Calculated properties

With r2SCAN meta-GGA, we obtain for SrPd3In2 (P6/mmm) a ΔEf of -0.70 eV atom⁻¹.
Calculations on tetragonal Sr₅Si₃ (I4/mcm, No. 140) with r2SCAN meta-GGA yield a number of electrons in occupied 3p states per Si atom of 4.1 and a mean energy of the filled silicon 3p states measured from the Fermi level of -1.29 eV.